crystal; case; functional; remark; adsorption energy E_ads (negative = exothermic) [eV]
tricarbonyl(1,3-cyclohexadiene)ruthenium adsorbed on amorphous SiO2 with 4.1 F per nm²; adsorbed without dissociation, 0.69/nm²; HSE06-D3//r2SCAN+rVV10; "not checked against measurements; one small patch, and a learned potential made the glass; the surface is metastable, as it has a lower form"; -0.86